Rh3 Si1 (space group I4/mcm, #140), In(Si) defect, site fraction 1/8 by r²SCAN+SOC → DOS within ~0.4 eV of E_F 0.830 states/eV per atom
Mg4 Mn1 N8 Ta3 (space group R3̄m, #166) by MS1 → DOS within ~0.4 eV of E_F 0.314 states/eV per atom, spin polarization ratio near the Fermi energy -44.99 %, largest atomic spin magnetic moment 1.371 μ_B
Ge9 Si2 Sn5 (space group Cm, #8) by LDA → DOS within ~0.4 eV of E_F 0.083 states/eV per atom
Al1 Ni8 (space group I4/mmm, #139), neutral V(Ni) defect (next to 1 Al and 11 Ni), supercell of 27 atoms by PBEsol → DOS within ~0.4 eV of E_F 1.491 states/eV per atom, spin polarization ratio near the Fermi energy -36.37 %, net spin magnetization integrated over the cell 8.012 μ_B, largest atomic spin magnetic moment 0.452 μ_B
Co1 Ga2 Ti6 (space group P6̄2m, #189), Mn(Ti) defect (14-fold site), dopant: Mn, 8.33% by r²SCAN+rVV10 → DOS within ~0.4 eV of E_F 0.923 states/eV per atom, spin polarization ratio near the Fermi energy 5.20 %, largest atomic spin magnetic moment 3.592 μ_B
B1 Mg2 Pd5 Pt1 (space group I4mm, #107) by TASK → DOS within ~0.4 eV of E_F 0.379 states/eV per atom
Ca5Cu2Cd (space group I4/mcm), neutral Cd vacancy, 32-atom cell by SG4 → DOS within ~0.4 eV of E_F 0.740 states/eV per atom
La8 S1 Sb2 Se5 (space group Cm, #8), far configuration by HSE06 → DOS within ~0.4 eV of E_F 0.459 states/eV per atom
NiAs-type titanium monosulphide by PBEsol → DOS within ~0.4 eV of E_F 0.555 states/eV per atom
Sc2AlSi2 (space group P4/mbm) by rVV10 → DOS within ~0.4 eV of E_F 0.393 states/eV per atom
MoW6Al (space group C2/m) by MS-B86bl → DOS within ~0.4 eV of E_F 0.562 states/eV per atom
Ir3Rh (space group C2/m) by r²SCAN+SOC → DOS within ~0.4 eV of E_F 0.987 states/eV per atom
VSnS4 (space group P2/c), neutral S vacancy (next to 2 Sn and 1 V), 24-atom cell by r²SCAN+D3(BJ) → DOS within ~0.4 eV of E_F 0.233 states/eV per atom, spin polarization ratio near the Fermi energy 92.76 %, net spin magnetization integrated over the cell 6 μ_B, largest atomic spin magnetic moment 1.629 μ_B
Al1 Mn8 Ti3 (space group P3m1, #156), Zr(Ti) defect (next to 3 Al, 12 Mn and 1 Ti), site fraction 1/9 by LDA → DOS within ~0.4 eV of E_F 1.183 states/eV per atom
Sr9In3O2 (space group P-3m1), neutral In interstitial, 28-atom cell by HSE12 → DOS within ~0.4 eV of E_F 0.630 states/eV per atom
HfCo3Al2 (space group P-3m1), neutral Co vacancy (next to 4 Al and 4 Hf), 36-atom cell by PBEsol → DOS within ~0.4 eV of E_F 0.560 states/eV per atom, spin polarization ratio near the Fermi energy 13.37 %, net spin magnetization integrated over the cell 2.98 μ_B, largest atomic spin magnetic moment 0.424 μ_B